1. rhombohedral PdNi3 (space group No. 166), (11-20) face, 6.4 Å film: PET-OMat-S (machine-learned potential) E_surf 1.93 J m⁻²
2. MgPtO3 (space group R3c), (11-20) surface, 5.2 Å film: MACE-MPA-0 (machine-learned potential) E_surf 1.39 J m⁻²
3. monoclinic AgZnGaSe3 (space group No. 8), (010) face, 8.0 Å film: PBEsol+D3(BJ) (remark: doubtful: it includes the strain energy of another functional's geometry) E_surf 0.63 J m⁻²
4. cubic ZrPtIn (space group No. 216), (110) face, 4.5 Å film: HSE06 (remark: doubtful: it includes the strain energy of another functional's geometry) E_surf 1.48 J m⁻²